Computed values

WMoSi$_{4}$ (100) [C2/m, No. 12], 4.1 Å slab by PBE -> DOS within ~0.2 eV of E$_{F}$ 0.767 states/eV per atom
La$_{2}$NiSi$_{3}$ (11-20) [P-6m2, No. 187], 4.0 Å slab by LDA -> DOS within ~0.2 eV of E$_{F}$ 0.804 states/eV per atom
CuAl$_{4}$, slab cut parallel to the (001) plane, ~12 Å thick ({311} of the parent cubic lattice) by r²SCAN+D3(BJ) -> DOS within ~0.2 eV of E$_{F}$ 0.373 states/eV per atom
WMo$_{4}$C$_{5}$ (010) [Amm2, No. 38], 7.2 Å slab by PBEsol -> DOS within ~0.2 eV of E$_{F}$ 0.453 states/eV per atom
HfTiSi4 [Amm2], (010) surface, 7.2 Å film by PBE -> DOS within ~0.2 eV of E$_{F}$ 0.712 states/eV per atom
CoCu3 [C2/c], (001) surface, 7.0 Å film by r2SCAN -> DOS within ~0.2 eV of E$_{F}$ 0.463 states/eV per atom, spin polarization around the Fermi energy -23.24 %, maximum local spin moment 1.932 μB
PtNiAl$_{2}$ (110) [Pmmm, No. 47], 10.6 Å slab by PBE (remark: doubtful) -> DOS within ~0.2 eV of E$_{F}$ 0.421 states/eV per atom
HfZrIn2 [P21/m] by LDA -> DOS within ~0.2 eV of E$_{F}$ 0.666 states/eV per atom
MoSiC$_{2}$ [P6$_{3}$mc, No. 186] by optB88-vdW -> DOS within ~0.2 eV of E$_{F}$ 0.431 states/eV per atom
Cu2HfP2 [P-3m1] by LDA -> DOS within ~0.2 eV of E$_{F}$ 0.130 states/eV per atom
B1 AlAs (001), 15.8 Å slab by PBE -> DOS within ~0.2 eV of E$_{F}$ 0.419 states/eV per atom
LaAgAl$_{3}$ (100) [I4mm, No. 107], 10.9 Å slab by PBE -> DOS within ~0.2 eV of E$_{F}$ 0.518 states/eV per atom
FeB (001) [Pnma, No. 62], 7.9 Å slab by LDA -> DOS within ~0.2 eV of E$_{F}$ 0.661 states/eV per atom, spin polarization around the Fermi energy -38.06 %, maximum local spin moment 2.048 μB
FeCoAs2 [Pmn21], (100) surface, 8.5 Å film by PBEsol (remark: doubtful) -> DOS within ~0.2 eV of E$_{F}$ 1.087 states/eV per atom
body-centered tetragonal Sn (100) [I4/mmm, No. 139], 10.9 Å slab by PBE+SOC (remark: doubtful) -> DOS within ~0.2 eV of E$_{F}$ 0.496 states/eV per atom
LiAg$_{2}$Ga (110) [Fm-3m, No. 225], 9.0 Å slab by PBEsol (remark: doubtful) -> DOS within ~0.2 eV of E$_{F}$ 0.269 states/eV per atom
Fe$_{2}$Co$_{4}$Ni (100) [C2/m, No. 12], 9.9 Å slab by PBEsol -> DOS within ~0.2 eV of E$_{F}$ 1.093 states/eV per atom, spin polarization around the Fermi energy -66.02 %, maximum local spin moment 2.641 μB
VSe2 [P-3m1], sheet, 2 layers by r²SCAN+D3(BJ) -> DOS within ~0.2 eV of E$_{F}$ 0.783 states/eV per atom
SrZn$_{2}$Ag [P4/mmm, No. 123] by RPBE -> DOS within ~0.2 eV of E$_{F}$ 0.534 states/eV per atom, Fermi velocity averaged over the Fermi surface 5.157 10⁵ m/s
HfZrN2 [P4/mmm] by PBEsol -> DOS within ~0.2 eV of E$_{F}$ 0.310 states/eV per atom, Fermi velocity averaged over the Fermi surface 10.22 10⁵ m/s
D022 NbPd$_{3}$ (100) [I4/mmm, No. 139], 7.9 Å slab by PBE -> DOS within ~0.2 eV of E$_{F}$ 0.940 states/eV per atom
TiWGe$_{2}$Si$_{2}$ (110) [F222, No. 22], 4.1 Å slab by rev-vdW-DF2 -> DOS within ~0.2 eV of E$_{F}$ 0.343 states/eV per atom
gamma-TiCu (101) [P4/nmm, No. 129], 8.3 Å slab by r2SCAN -> DOS within ~0.2 eV of E$_{F}$ 0.894 states/eV per atom
CaPd$_{2}$As$_{2}$, slab cut parallel to the (100) plane, thickness ≈ 9 Å, indices referred to the ordered cell, P substituted for the outermost As by PBEsol (remark: doubtful) -> DOS within ~0.2 eV of E$_{F}$ 0.515 states/eV per atom
BaCoNiAs$_{2}$ (100) [I-4m2, No. 119], 8.1 Å slab by PBEsol -> DOS within ~0.2 eV of E$_{F}$ 0.732 states/eV per atom, maximum local spin moment 0.001 μB
SnGeSi [P3m1, No. 156] by r²SCAN+rVV10 -> DOS within ~0.2 eV of E$_{F}$ 0.032 states/eV per atom
fcc Co (001), 12.1 Å slab by vdW-DF-cx -> DOS within ~0.2 eV of E$_{F}$ 1.183 states/eV per atom, spin polarization around the Fermi energy -73.20 %, maximum local spin moment 1.815 μB
Ir2P [Fm-3m], (111) surface, 9.7 Å film by PBE -> DOS within ~0.2 eV of E$_{F}$ 0.342 states/eV per atom
TiSi, slab cut parallel to the (110) plane, ~7 Å thick, outermost Si replaced by B by PBE -> DOS within ~0.2 eV of E$_{F}$ 0.785 states/eV per atom
B20 NiSi (001), 9.0 Å slab by PBEsol -> DOS within ~0.2 eV of E$_{F}$ 0.339 states/eV per atom
rock salt HfN (001), 13.5 Å slab by PBEsol -> DOS within ~0.2 eV of E$_{F}$ 0.272 states/eV per atom
AgInSe$_{2}$ (100) [P4/nmm, No. 129], 5.9 Å slab by PBEsol -> DOS within ~0.2 eV of E$_{F}$ 0.576 states/eV per atom